Task: estimate the HSE06 hybrid DFT result for a Si dangling bond (backed by three Si, a centre of the Pb family) near the interface of SiO2 on Si(001) (model 3) (0.9 Å into the Si from interface 1, total charge 0, reaction: Si-H + HCl → Si-Cl + H2) (remark: one path at one site in one model; not checked against measurements).
Answer: forward barrier 0.95 eV, reverse barrier 1.68 eV and reaction energy (final less initial state) -0.73 eV

Q: What does HISS give for a regular Si-N bond in the near-interface region between nitrided SiO2 and the polar faces of 4H-SiC (0.3 Å into the amorphous SiO2 from interface 1, the Si face, (0001), of 4H-SiC against nitrided SiO2, total charge 0, reaction: Si-N + NH3 → Si-NH2 + H-N) (remark: one path at one site in one model; more than one step, with one saddle converged; not checked against measurements)?
A: The forward barrier is 3.36 eV and the reverse barrier is 0.91 eV.

Task: estimate the RPBE result for an N dangling bond (backed by three Si) near the interface of Si3N4 on Si(111) (5.2 Å into the amorphous Si3N4 from interface 1, total charge 0, reaction: N-H → bare N + H on a nearby anion) (remark: one path at one site in one model; not checked against measurements).
Answer: forward barrier 0.76 eV, reverse barrier 0.42 eV and reaction energy (final less initial state) 0.34 eV

Q: What does r2SCAN meta-GGA give for an As• defect bonded to one each of Al, Ga and In near the Al2O3/In0.5Ga0.5As(001) (As-terminated) interface (1.0 Å into the In0.5Ga0.5As from interface 2, the lower As-terminated (001) face of In0.5Ga0.5As against Al2O3, total charge 0, reaction: As-H → bare As + H on a nearby anion) (remark: one path at one site in one model; may include a change elsewhere in the stack; more than one step, with one saddle converged; not checked against measurements)?
A: The forward barrier is 0.96 eV and the reverse barrier is 0.55 eV.

Q: What does HISS give for a regular aluminum–oxygen bond near the interface of Al2O3 on In-terminated InAs(001) (2.4 Å into the amorphous Al2O3 from interface 1, the upper cation-terminated (001) face of InAs against Al2O3, total charge 0, reaction: among the atoms of Al-O + H2, a step that breaks O-Al, O-Al, Al-O, Al-O, Al-O, Al-O and H-H and forms In-H, Al-O, Al-O, O-Al and O-H) (remark: one path at one site in one model; a more direct path may be much lower; an end point may not be fully relaxed; HSE06 and r2SCAN have different tops; not checked against measurements)?
A: The forward barrier is 0.60 eV and the reverse barrier is 0.46 eV.

Q: What does r2SCAN meta-GGA give for an O vacancy near the SiO2/polar-Al0.25Ga0.75N interfaces (1.4 Å into the amorphous SiO2 from interface 1, the metal face, (0001), of Al0.25Ga0.75N against SiO2, total charge +1, reaction: H in the O vacancy → the vacancy + H on a nearby anion) (remark: one path at one site in one model; not checked against measurements)?
A: The forward barrier is 2.90 eV.

Q: What does HISS give for a Ge2O≡Si• center near the interface of HfO2/SiO2 with Si0.75Ge0.25(001) coherently strained to Si (0.4 Å into the Si0.75Ge0.25 from interface 4, the lower (001) face of Si0.75Ge0.25 against SiO2, total charge 0, reaction: Si-F → bare Si + F in a nearby bond) (remark: one path at one site in one model; the bonds that change differ from those named; not checked against measurements)?
A: The forward barrier is 2.79 eV, the reverse barrier is 0.74 eV and the reaction energy (final less initial state) is 2.04 eV.

Task: estimate the r²SCAN+rVV10 result for a Si dangling bond with three Si back-bonds in the near-interface region of Si(001) covered by HfO2 (0.6 Å into the Si from interface 1, the upper (001) face of Si against HfO2, total charge 0, reaction: Si• + HCl → Si-Cl + H) (remark: one path at one site in one model; the bonds that change differ from those named; the released atom ends up bonded, not free; more than one step, with one saddle converged; not checked against measurements).
Answer: forward barrier 0.02 eV and reverse barrier 1.43 eV

Task: estimate the HSE06 hybrid DFT result for a Ge dangling bond (backed by three Si) near the interface of SiO2 on relaxed Si0.75Ge0.25(001) (0.5 Å into the Si0.75Ge0.25 from interface 2, total charge 0, reaction: Ge• + H2O → Ge-OH + H) (remark: one path at one site in one model; the released atom ends up bonded, not free; an end point may not be fully relaxed; the path dips below its start; the reactants have a lower arrangement; not checked against measurements).
Answer: forward barrier 1.02 eV and reaction energy (final less initial state) 0.33 eV

Q: What does HSE06 hybrid DFT give for regular Si-O bond near the a-Y2O3/a-SiO2 interface (0.7 Å into the amorphous SiO2 from interface 1, total charge 0, reaction: among the atoms of Si-O + a free H atom, a step that breaks Y-O, Y-O and Si-O and forms Y-O, Y-O, Y-O and O-H) (remark: one path at one site in one model; a more direct path may be much lower; an end point may not be fully relaxed; may include a change elsewhere in the stack; not checked against measurements)?
A: The forward barrier is 1.06 eV and the reverse barrier is 1.72 eV.

Task: estimate the HSE06 hybrid DFT result for O vacancy in the vicinity of the a-Al2O3/a-ZrO2 interface (5.2 Å into the amorphous Al2O3 from interface 1, total charge +2, reaction: H in the O vacancy + H on a nearby anion → the vacancy + H2) (remark: one path at one site in one model; not checked against measurements).
Answer: forward barrier 1.04 eV

Q: What does HSE06 hybrid DFT give for a Si dangling bond (backed by two Si and one O) near the interface of HfO2/SiO2 on Si(001) (model 2) (0.5 Å into the Si from interface 1, the upper (001) face of Si against SiO2, total charge 0, reaction: Si• + H2O → Si-OH + H) (remark: one path at one site in one model; the released atom ends up bonded, not free; not checked against measurements)?
A: The forward barrier is 0.44 eV, the reverse barrier is 2.07 eV and the reaction energy (final less initial state) is -1.63 eV.

Q: What does RPBE give for a near-interface N dangling bond back-bonded to two Si for Si3N4 on polar GaN faces (3.3 Å into the amorphous Si3N4 from interface 1, the Ga face, (0001), of GaN against Si3N4, total charge 0, reaction: N• + H2 → N-H + H) (remark: one path at one site in one model; not checked against measurements)?
A: The forward barrier is 0.15 eV, the reverse barrier is 0.48 eV and the reaction energy (final less initial state) is -0.33 eV.

Q: What does HISS give for oxygen vacancy near the Si4O5N2/Si(001) interface (1.9 Å into the amorphous Si4O5N2 from interface 1, total charge 0, reaction: Si-Si + HF → Si-F + H-Si) (remark: one path at one site in one model; not checked against measurements)?
A: The forward barrier is 0.80 eV, the reverse barrier is 2.45 eV and the reaction energy (final less initial state) is -1.65 eV.

Task: estimate the r2SCAN meta-GGA result for an O vacancy near the o-Hf0.5Zr0.5O2(100)/a-Al2O3 interface (2.3 Å into the amorphous Al2O3 from interface 1, total charge +1, reaction: H in the O vacancy → the vacancy + H on a nearby anion) (remark: one path at one site in one model; not checked against measurements).
Answer: forward barrier 3.43 eV

Q: What does r²SCAN+rVV10 give for V_O near the a-Al2O3/1L-MoS2 interface (1.5 Å into the amorphous Al2O3 from interface 1, total charge +2, reaction: H in the O vacancy + H on a nearby anion → the vacancy + H2) (remark: one path at one site in one model; may include a change elsewhere in the stack; not checked against measurements)?
A: The forward barrier is 1.43 eV.

Task: estimate the HSE06 hybrid DFT result for a Si dangling bond (backed by two Si and one Ge, a model of the Pb1 centre) near the interface of SiO2 on fully strained Si0.5Ge0.5(001) (a_∥ = a_Si) (1.0 Å into the Si0.5Ge0.5 from interface 1, total charge 0, reaction: Si-H → bare Si + H on a nearby anion) (remark: one path at one site in one model; this method missed its lab check).
Answer: forward barrier 2.60 eV, reverse barrier 0.18 eV and reaction energy (final less initial state) 2.41 eV

Task: estimate the r2SCAN meta-GGA result for the •Ga≡N3 defect near the interface of SiO2 on polar-face GaN (0.7 Å into the GaN from interface 1, the Ga face, (0001), of GaN against SiO2, total charge 0, reaction: among the atoms of Ga-H + HF, a step that breaks Ga-O and F-H and forms Ga-F and H-H) (remark: one path at one site in one model; a more direct path may be much lower; the H2 is bound to the site; an end point may not be fully relaxed; the top is that of the reactants' approach, before the bond breaks; the climb out of an intermediate well exceeds this barrier; more than one step, with one saddle converged; not checked against measurements).
Answer: forward barrier 0.29 eV

Task: estimate the HSE06 hybrid DFT result for a silicon dangling bond with O_2Ge back-bonds near the interface of a SiO2 layer on Ge(001) (1.1 Å into the amorphous SiO2 from interface 2, total charge 0, reaction: Si• + H2 → Si-H + H) (remark: one path at one site in one model; the dangling bond's spin starts on another atom; the bonds that change differ from those named; the released atom ends up bonded, not free; this method missed its lab check).
Answer: forward barrier 1.61 eV, reverse barrier 1.42 eV and reaction energy (final less initial state) 0.19 eV

Task: estimate the r2SCAN meta-GGA result for V_N defect in the interface region of HfO2 on GaN(0001) (1.5 Å into the GaN from interface 1, the Ga face, (0001), of GaN against HfO2, total charge +1, reaction: the N vacancy + H2 → 2 H on its cations) (remark: one path at one site in one model; the start was held apart, and is no minimum; a doubtful saddle; may include a change elsewhere in the stack; no saddle lies above both ends; the climb out of an intermediate well exceeds this barrier; more than one step, with one saddle converged; not checked against measurements).
Answer: forward barrier 0.00 eV

Task: estimate the r²SCAN+rVV10 result for a Si dangling bond with three Si back-bonds in the near-interface region of Si(001) covered by Al2O3 (0.5 Å into the Si from interface 2, the lower (001) face of Si against Al2O3, total charge 0, reaction: among the atoms of Si-Cl + H2O, a step that breaks Si-Cl, Al-O and O-H and forms Si-O, Al-Cl and O-H) (remark: one path at one site in one model; a more direct path may be much lower; not checked against measurements).
Answer: forward barrier 0.46 eV

Task: estimate the r²SCAN+rVV10 result for an undercoordinated In with one dangling bond, two bonds to As and one to O near the interface of HfO2-capped, In-terminated InAs(001) (0.3 Å into the InAs from interface 1, the upper cation-terminated (001) face of InAs against HfO2, total charge 0, reaction: In• + HCl → In-Cl + H) (remark: one path at one site in one model; the released atom ends up bonded, not free; the start is hardly a minimum; not checked against measurements).
Answer: forward barrier 0.02 eV

Task: estimate the RPBE result for a regular Hf-O bond near the o-HfO2(100)/a-SiO2 interface (0.6 Å into the orthorhombic HfO2 from interface 1, total charge 0, reaction: Hf-O + H2 → Hf-H + H-O) (remark: one path at one site in one model; not checked against measurements).
Answer: forward barrier 1.74 eV, reverse barrier 0.80 eV and reaction energy (final less initial state) 0.94 eV

Q: What does r2SCAN meta-GGA give for silicon dangling bond backed by one germanium, one oxygen and one silicon atom near the interface of HfO2/SiO2 on Si0.5Ge0.5(001) strained to the silicon lattice (0.7 Å into the Si0.5Ge0.5 from interface 1, the upper (001) face of Si0.5Ge0.5 against SiO2, total charge 0, reaction: Si• + NH3 → Si-NH2 + H) (remark: one path at one site in one model; the released atom ends up bonded, not free; not checked against measurements)?
A: The forward barrier is 2.81 eV, the reverse barrier is 1.56 eV and the reaction energy (final less initial state) is 1.25 eV.

Task: estimate the r²SCAN+rVV10 result for V_O near the a-SiO2/1L-MoS2 interface (4.5 Å into the amorphous SiO2 from interface 1, total charge +1, reaction: Si-H-Si → Si-Si + H on a nearby anion) (remark: one path at one site in one model; not checked against measurements).
Answer: forward barrier 2.08 eV

Q: What does r²SCAN+rVV10 give for a three-Ga-backed N dangling-bond trap near the Al2SiO5-on-GaN(0001) interface (1.1 Å into the GaN from interface 2, the N face, (000-1), of GaN against Al2SiO5, total charge 0, reaction: N-H + H′2 → N-H′ + HH′) (remark: one path at one site in one model; not checked against measurements)?
A: The forward barrier is 1.52 eV, the reverse barrier is 1.52 eV and the reaction energy (final less initial state) is 0.00 eV.

Task: estimate the HISS result for an O vacancy near the interface of amorphous SiO2 on β-Ga2O3(-201) (2.9 Å into the β-Ga2O3 from interface 1, total charge +1, reaction: H in the O vacancy → the vacancy + H on a nearby anion) (remark: one path at one site in one model; not checked against measurements).
Answer: forward barrier 2.29 eV, reverse barrier 1.58 eV and reaction energy (final less initial state) 0.71 eV